Simulation summary

Formula	Functional	Remark	Result
a-Ni72P18W10	DFT (r2SCAN)	a learned potential made the glass	density 9.707 g/cm³; mean coordination 11.8; mean bond length 2.493 Å; formation energy -0.190 eV/atom
non-crystalline Te50Ge35S15	r2SCAN+rVV10	a learned potential made the glass	density 4.899 g/cm³; Young's modulus 22.4 GPa; mean coordination 2.73; mean bond length 2.565 Å; formation energy -0.0155 eV/atom
non-crystalline SiO2–K2O–P2O5–MgO (64.1 mol% SiO2, 16.7 mol% K2O, 11.5 mol% P2O5, 7.7 mol% MgO)	r2SCAN with HSE06's shift	a learned potential made the glass	theoretical Tauc gap 6.68 eV; refractive index at 633 nm 1.482
non-crystalline Si0.5Al0.29Y0.21O1.45N0.2	r2SCAN with HSE06's shift	a learned potential made the glass	theoretical Tauc gap 5.78 eV; refractive index at 633 nm 1.709